- Ni2B (No. 140), (001) biaxial strain, ε = -2%: HSE06 calculated VBM–CBM gap 0.00 eV [measured: unstrained Ni2B (I4/mcm): band gap 0 eV (metallic, no gap)]